DFT results

formula; space group; method; remark; result
niobium iron boride Nb2FeB2; P4/mbm; r2SCAN; metallic, and in good metals electrons carry most of the heat; "electronic contribution to the thermal conductivity (WF law, PBEsol, 300 K) 20 W m-1 K-1; Pugh ratio (K/G) 1.46; speed of longitudinal sound waves 7.87 km/s; shear wave velocity 4.71 km/s; average acoustic velocity 5.21 km/s; Debye temp. 688 K; κ_ph,min 1.9 W m-1 K-1"
Na-Au compound NaAu2; Fd-3m; r2SCAN; metallic, and in good metals electrons carry most of the heat; "carrier thermal conductivity at 300 K according to the Wiedemann–Franz law 71 W m-1 K-1; Pugh ratio (K/G) 2.72; speed of longitudinal sound waves 3.30 km/s; shear wave velocity 1.64 km/s; average acoustic velocity 1.84 km/s; Debye temp. 201 K; κ_ph,min 0.50 W m-1 K-1"
Ti-Fe-Ga compound TiFe4Ga; F-43m; r2SCAN; metallic, and in good metals electrons carry most of the heat; "electronic contribution to the thermal conductivity (WF law, PBEsol, 300 K) 35 W m-1 K-1; Pugh ratio (K/G) 1.77; speed of longitudinal sound waves 5.95 km/s; shear wave velocity 3.38 km/s; average acoustic velocity 3.76 km/s; Debye temp. 479 K; κ_ph,min 1.3 W m-1 K-1"
γ-CuTi-type ZrAg; -; r2SCAN; metallic, and in good metals electrons carry most of the heat; "carrier thermal conductivity at 300 K according to the Wiedemann–Franz law 46 W m-1 K-1; Pugh ratio (K/G) 2.28; speed of longitudinal sound waves 4.71 km/s; shear wave velocity 2.47 km/s; average acoustic velocity 2.77 km/s; Debye temp. 304 K; κ_ph,min 0.73 W m-1 K-1"
Ti-V-Al compound TiVAl2; I4/mmm; r2SCAN; metallic, and in good metals electrons carry most of the heat; "carrier thermal conductivity at 300 K according to the Wiedemann–Franz law 38 W m-1 K-1; Pugh ratio (K/G) 1.75; speed of longitudinal sound waves 6.99 km/s; shear wave velocity 3.99 km/s; average acoustic velocity 4.43 km/s; Debye temp. 531 K; κ_ph,min 1.4 W m-1 K-1"
ScMgZr; I4mm; r2SCAN; metallic, and in good metals electrons carry most of the heat; "carrier thermal conductivity at 300 K according to the Wiedemann–Franz law 17 W m-1 K-1; Pugh ratio (K/G) 1.67; speed of longitudinal sound waves 5.32 km/s; shear wave velocity 3.07 km/s; average acoustic velocity 3.41 km/s; Debye temp. 354 K; κ_ph,min 0.78 W m-1 K-1"
Ru2AuAl3; P4/mmm; r2SCAN; metallic, and in good metals electrons carry most of the heat; "carrier thermal conductivity at 300 K according to the Wiedemann–Franz law 110 W m-1 K-1; Pugh ratio (K/G) 1.89; speed of longitudinal sound waves 5.88 km/s; shear wave velocity 3.28 km/s; average acoustic velocity 3.65 km/s; Debye temp. 450 K; κ_ph,min 1.2 W m-1 K-1"
calcium magnesium rhodium germanide CaMgRh2Ge2; P-3m1; r2SCAN; metallic, and in good metals electrons carry most of the heat; "carrier thermal conductivity at 300 K according to the Wiedemann–Franz law 36 W m-1 K-1; Pugh ratio (K/G) 1.85; speed of longitudinal sound waves 4.80 km/s; shear wave velocity 2.69 km/s; average acoustic velocity 3.00 km/s; Debye temp. 339 K; κ_ph,min 0.82 W m-1 K-1"